low-cristobalite SiO2(101) (single-silanol coverage: 4.9 nm⁻²), band of the antisymmetric Mo-Cl stretch of Cl bonded to Mo (the higher in wavenumber of 2 such; one mode per cell) at the reacting site before the step O-MoCl4* + NH3 → O-MoCl3(NH2)* + HCl (earlier: MoCl5 binds at O-H and loses Cl as HCl), 1.6 nm² cell by DFT-PBEsol (remark: such values missed their lab check in r2SCAN+rVV10) → harmonic wavenumber 435 cm-1
m-HfO2, defect pair of an interstitial H atom and substitutional S on the O site, charge +3, at a 3-fold site of O, C1 symmetry, local vibrational mode: the highest of 2, mainly a stretch of O-H by PBEsol at r2SCAN's lattice → harmonic wavenumber 3260 cm-1